Computed values

An F atom (bonded to Si, and to W of the surface; F-Si 1.84 Å, F-surface W 2.12 Å; one of 2 alike) of intact adsorbed SiF4 on adsorbate-free W (110) facet (adsorbed at a surface density of 0.88 × 10¹⁴ per cm²) was studied in PBEsol ΔSCF on r²SCAN+rVV10 geometries (remark: its lab check passed, but had no case like this; partly dissociated, with a bond stretched by over 18%; at best metastable, as a reacted form is lower), where its core-level F 1s binding energy (from the Fermi level, calibrated to one measured line) equals 684.84 eV.
An F atom (bonded to Si of the surface) of reacted BF3 (split into BF2 (on Si) and F (on Si)) on clean Si(100)-p(2×2) with buckled dimers (adsorbed at a surface density of 0.85 × 10¹⁴ per cm²) was studied in r²SCAN ΔSCF on r²SCAN+rVV10 geometries (remark: its lab check passed, but had no case like this; other products may be lower), where its core-level F 1s binding energy (from the vacuum level of the adsorbate-free surface, calibrated to one measured line) equals 690.62 eV.
An F atom (bonded to Hf; one of 2 alike) of intact adsorbed HfF4 on hydroxylated m-HfO2(-111) with terminal and bridging OH coverages of 2.3 and 2.3 nm⁻² (adsorbed at a surface density of 0.76 × 10¹⁴ per cm²) was studied in PBEsol ΔSCF on r²SCAN+rVV10 geometries (remark: its lab check passed, but had no case like this), where its core-level F 1s binding energy (from the vacuum level of the adsorbate-free surface, calibrated to one measured line) equals 689.36 eV.
Within r²SCAN ΔSCF on r²SCAN+rVV10 geometries, an F atom (bonded to Si of the surface) of reacted CF2 (split into CF (on Co and Si) and F (on Si)) on clean Si-Co-Si trilayer-terminated CoSi2(111) (adsorbed at a surface density of 0.91 × 10¹⁴ per cm²) (remark: its lab check passed, but had no case like this; other products may be lower) is found to have a core-level F 1s binding energy (from the Fermi level, calibrated to one measured line) of 685.11 eV.
An F atom (bonded to C; one of 2 alike) of intact adsorbed CF3COOH on clean α-Al2O3(0001) (adsorbed at a surface density of 0.73 × 10¹⁴ per cm²) was studied in PBEsol ΔSCF on r²SCAN+rVV10 geometries (remark: its lab check passed, but had no case like this; at best metastable, as a reacted form is lower; a bond of the surface opens), where its core-level F 1s binding energy (from the vacuum level of the adsorbate-free surface, calibrated to one measured line) equals 693.70 eV.
Within HSE06 ΔSCF on r²SCAN+rVV10 geometries, an F atom (in C4F6; bonded to C; F-C 1.36 Å; one of 4 alike) of reacted hexafluorobutadiene (inserted into a surface Si-O bond) on dried amorphous SiO2, with strained, exposed Si and 1.4 free OH per nm² (coverage 0.69 per nm²) (remark: its lab check passed, but had no case like this; one small patch, and a learned potential made the glass; the surface is metastable, as it has a lower form; other products may be lower) is found to have a core-level F 1s binding energy (from the vacuum level of the adsorbate-free surface, calibrated to one measured line) of 693.19 eV.
An F atom (bonded to C) of intact adsorbed CF3COOH on clean TiN(100) slab (adsorbed at a surface density of 0.86 × 10¹⁴ per cm²) was studied in r²SCAN ΔSCF on r²SCAN+rVV10 geometries (remark: its lab check passed, but had no case like this; at best metastable, as a reacted form is lower; the hole is probably overscreened in this small cell), where its core-level F 1s binding energy (from the Fermi level, calibrated to one measured line) equals 689.65 eV.
Within PBEsol ΔSCF on HSE06 geometries, an added F atom (bonded to 3 Hf at 2.09 to 2.60 Å; 1.6 Å into the amorphous HfO2 from the interface) at an O vacancy with added F (charge -1; 1.6 Å into the amorphous HfO2 from the interface) in a stack of non-crystalline HfO2 layer over a non-crystalline SiO2 underlayer (remark: atoms' shifts narrowly missed their lab check; one small model of the interface; includes a wider rearrangement of the stack; atoms move off their sites) is found to have a core-level F 1s binding energy (from the valence band maximum of amorphous HfO2, calibrated to one measured line) of 683.21 eV.